DFT results

r²SCAN on HSE06 geometries gives the cadmium–vacancy complex (Cd(Ga)–v(N)) in hexagonal GaN (charge +1, spin 1/2, about Cs symmetry, nucleus: Ga with 4 N at 1.93 to 1.99 Å, 5.16 Å from the atom with the most spin) (remark: this charge is never the stable one; rough, as it's sensitive to the k-mesh; the isotropic part lacks core polarization; in a test radical the isotropic part was over 25% off the all-electron value) an A_iso(⁶⁹Ga) of 25.3 MHz and a ⁶⁹Ga anisotropic hyperfine parameter b (A∥ = a + 2b) of 1.61 MHz.